Calculated properties

We ran r2SCAN+U on AgNiCrF6 in F-43m and found that its formation energy per atom is -2.36 eV per atom. When PbIn2Te4 in P-3m1 is calculated with r2SCAN+rVV10, the net magnetization is 0.00 μ_B/atom. We ran DFT-r2SCAN on V₂WRe₂ in I4mm (spin polarization neglected) and found that its average volume per atom is 14.2 Å³ per atom. We ran DFT-r2SCAN on Cs₂GaAlH₄ in Pmc2₁ and found that its formation energy per atom is -0.29 eV per atom.